C12H13CuN3O6 (space group P-1, No. 2) | r2SCAN+rVV10 | net spin moment 0.0 μ_B/atom
C16H12F3NO3 (space group P-1, No. 2) | HSE06 | calculated electronic band gap 2.9 eV